According to rev-vdW-DF2, HfH(cyclo[CCHCHCHCH])Cp adsorbed on Hf/N-terminated HfN(100) has a d_min(Hf–N), adsorbate Hf to surface N of 2.36 angstrom, a minimum Hf(ads)-Hf(surf) bond distance of 3.34 angstrom, a d_min(C–Hf), adsorbate C to surface Hf of 2.24 angstrom, a d_min(H–Hf), adsorbate H to surface Hf of 2.04 angstrom, a longest intra-adsorbate Hf-C bond length of 2.59 angstrom and a d_max(C-C) within the adsorbate of 1.45 angstrom.